* YNiCuZn [R3m]: r2SCAN+SOC density of states within about 0.2 eV of the Fermi level 0.545 states/eV per atom
* Be2Mg2SeTe3 [P-4m2], fixed Be2Mg2STe3 cell: DFT (PBEsol) lowest optical phonon at the zone centre (negative if imaginary) 22.12 cm⁻¹
* Au4H4SeS3 [Cm], -1.6% biaxial strain in the (100) plane: r2SCAN+D3(BJ) lattice constant a 12.13 Å, lattice constant b 6.911 Å, lattice constant c 6.106 Å, density 7.233 g/cm³, mean distance to the nearest neighbour 1.695 Å, shortest distance from Au to its first shell of neighbours 2.308 Å
* NbRhAl2 [P4/mmm]: DFT-LDA formation energy -0.7 eV/atom
* CdSnSiO5 [C2/c]: DFT (PBEsol) formation energy -2.0 eV/atom
* NaSr2LaSe4 [P2/m]: PET-OMat-S (machine-learned potential) formation energy -1.9 eV/atom
* Sn3GeO8 [P-4m2], at a pressure of 2.5 GPa: r2SCAN+SOC volume 13 Å³/atom
* Mg2Sc3Ag [P4/mmm]: PET-OMat-S (machine-learned potential) lowest optical phonon at the zone centre (negative if imaginary) 86.37 cm⁻¹
* HgMg4Se2Te3 [R3m]: SevenNet-0 (machine-learned potential) bulk modulus 40 GPa
* Nb11Os [Immm]: DFT-LDA density of states within about 0.4 eV of the Fermi level 1.119 states/eV per atom
* Sn2PbTe3 [P6322]: PET-OMat-S (machine-learned potential) formation energy -0.3 eV/atom
* Hf2SiGe [Amm2]: PET-OMAD-S (machine-learned potential) (remark: without LO-TO splitting) highest zone-center phonon frequency 340 cm-1
* AlB2N3 [Imm2], at a pressure of 4 GPa: DFT (PBEsol) theoretical band gap 2.9 eV
* TaNb2C [P63/mmc]: SCAN (remark: doubtful: it includes the strain energy of another functional's geometry) formation energy -0.3 eV/atom
* Ca3Al4Zn2 [P-62m]: SCAN+rVV10 (remark: doubtful) density of states within about 0.2 eV of the Fermi level 0.414 states/eV per atom
* Mg2SeTe [R3m], biaxial ε∥ = -3.6%, (0001) plane: HSE12 volume 28 Å³/atom